| crystal | space group | system | theory | remark | result |
|---|---|---|---|---|---|
| V2CrRh5 | Amm2 | - | optB86b-vdW | not the ground state | electronic density of states near the Fermi level (within about 0.4 eV) 0.970 states/eV per atom; spin polarization ratio near the Fermi energy -4.94 %; highest spin magnetic moment among all atomic sites 1.949 μ_B |
| Ru2Co3Ni | Pm | neutral vacant Ru site (Va(Ru)) (site 2 of 4), 36-atom cell, from the pure elements | PBEsol | - | defect formation energy 2.0 eV |